First-principles data

| Compound | Case | Theory | Nearest Ag neighbour distance from the Ga solute [angstrom] | Q_Bader(Ga solute) [e] | Voronoi volume of the Ga solute [Å3] |
|---|---|---|---|---|---|
| Ga at the Σ5 (210)[001] symmetric tilt grain boundary in fcc Ag | most stable site, one solute atom per 0.75 nm² | r2SCAN | 2.61 | 0.30 | 15.7 |